First-principles data

At the DFT (PBEsol) level, Pd2Au3CoIn3 in P-62m (at 5 GPa) shows a net magnetization of 0.16 μB/atom.